formula  space group  theory  density of states at the Fermi energy including spin-orbit interaction [per eV per atom]
Ac3Au2  Pnma, no. 62  r2SCAN  0.82
distorted 1T-niobium ditelluride  -  r²SCAN+rVV10  0.36